Computed values

[r2SCAN+U] Ni2PuO6 (Pnnm): total magnetic moment per atom = 0.44 μB per atom
[r²SCAN] CoRh2Zn (P4/mmm): total magnetic moment per atom = 0.96 μB per atom
[r²SCAN] BaCa14La (P4/mmm): total magnetic moment per atom = 0.00 μB per atom
[r2SCAN+U+rVV10] LiTlCuBr4 (P-1): total magnetic moment per atom = 0.00 μB per atom
[r2SCAN+U] KTl2V3F12 (R-3m): total magnetic moment per atom = 0.33 μB per atom
[r2SCAN+U+rVV10] FrVCl3 (P63/mmc): total magnetic moment per atom = 0.00 μB per atom
[r²SCAN] La3Ga3Ge (Imm2): total magnetic moment per atom = 0.15 μB per atom
[r²SCAN] Mn4ZnAlC2 (P-6m2): total magnetic moment per atom = 0.00 μB per atom